Simulation summary

* amorphous indium-gallium-zinc oxide with a cation ratio of In:Ga:Zn = 3:2:1: DFT-HSE06 (remark: a learned potential made the glass) In weight in the highest occupied state 3 %, Ga weight in the highest occupied state 1 %, Zn weight in the highest occupied state 8 %, O weight in the highest occupied state 88 %
* amorphous In–Ga mixed oxide, In:Ga = 2:1 in at.%: DFT-HSE06 (remark: a learned potential made the glass) In weight in the highest occupied state 4 %, Ga weight in the highest occupied state 1 %, O weight in the highest occupied state 94 %
* amorphous indium-gallium-zinc oxide with a cation ratio of In:Ga:Zn = 1:2:1: DFT-HSE06 (remark: a learned potential made the glass) In weight in the highest occupied state 1 %, Ga weight in the highest occupied state 2 %, Zn weight in the highest occupied state 10 %, O weight in the highest occupied state 87 %
* amorphous In–Ga mixed oxide, In:Ga = 1:5 in at.%: DFT-HSE06 (remark: a learned potential made the glass) In weight in the highest occupied state 1 %, Ga weight in the highest occupied state 4 %, O weight in the highest occupied state 95 %